Within DFT (r2SCAN), G-phase Mg6Ni16Si7 is found to have a density ρ of 6.05 g/cm3, an atomization energy per atom of 4.58 eV/atom and an electronic DOS g(EF) of 0.582 per eV per atom. Within DFT (r2SCAN), CeRhCd2 (Cmcm) is found to have a formation energy per atom of -0.6 eV/atom.